MgGa2Te4 (I-4, No. 82) was studied in r²SCAN+rVV10 with the gap of HSE06, with independent particles, where its imaginary refractive index k of the film at 248 nm equals 1.97 and its refractive index n of the film at 248 nm equals 2.99. Within DFT (r2SCAN), KNaScInO4 (P21/m, No. 11) is found to have an enthalpy of formation of -2.44 eV atom⁻¹.